First-principles data

According to HSE06, CdInAsS [R3m] (+1.5% uniaxial strain along [0001]) has an average volume per atom of 27 Å^3/atom. According to r2SCAN, K₃NaN₄Cl₂ [Cm] has an average volume per atom of 22 Å^3/atom. According to rev-vdW-DF2, ZrRuRhZn [Pmmm] has an average volume per atom of 15 Å^3/atom. According to PET-OMAD-S (machine-learned potential), Cu2AgSn2 [P-3m1] has an average volume per atom of 18 Å^3/atom. At the r2SCAN+rVV10 level, ZrVNi2Ge4 [P4mm] shows an average volume per atom of 15 Å^3/atom. At the PET-MAD-S 1.6 (machine-learned potential) level, Ba₂OPo [P4/nmm] shows an average volume per atom of 33 Å^3/atom. According to HISS, Pt₂CdGa₂ [P3̄m1] has an average volume per atom of 18 Å^3/atom. According to LC-ωPBE, SrCaSSe [R3m] has an average volume per atom of 27 Å^3/atom. According to SCAN+rVV10, In₂SeBr₄ [I4/mmm] has an average volume per atom of 33 Å^3/atom. According to HSE06, ScCuSi [P6₃/mmc] (+0.8% biaxial strain in the (0001) plane) has an average volume per atom of 16 Å^3/atom. According to r2SCAN+rVV10, Ge₂TeSe₆ [C2/m] has an average volume per atom of 25 Å^3/atom. At the PBEsol level, LaHgHfSb3 [P21/m] shows an average volume per atom of 26 Å^3/atom.